First-principles data

Within one-shot HSE06 on r2SCAN+rVV10 orbitals and geometries, a free-standing (101) film of 6 cation layers cut from tetragonal (P42/nmc) Hf0.5Zr0.5O2 (indexed on a 3.6 × 3.6 × 5.2 Å cell, Hf and Zr in alternate planes, bare, doped with 2 Sm for Hf and 1 O vacancy per 45 Å² cell, dopants in the second cation layer) (remark: not checked against measurements) is found to have a Sm doping energy relative to bixbyite Sm2O3 as reactant and monoclinic HfO2 as product of -0.749 eV per Sm.
Within one-shot HSE06 on r2SCAN+rVV10 orbitals and geometries, a free-standing ZrO2 slab (parent phase: tetragonal P42/nmc, orientation: (101), cation layers: 6) (indices referred to a 3.6 × 3.6 × 5.2 Å cell, clean surfaces, 2 Sm substituting for Zr and 1 O vacancy per 45 Å² surface cell, dopants in the second cation layer from the surface) (remark: not checked against measurements) is found to have a Sm doping energy relative to bixbyite Sm2O3 as reactant and monoclinic ZrO2 as product of -0.635 eV per Sm.